Q: What does Tersoff (force field) give for cubic gallium monoarsenide (+0.75% [110]/[001] shear strain)?
A: The total energy per atom referenced to zero strain is 0.156 meV/atom and the σ_shear is 0.285 GPa.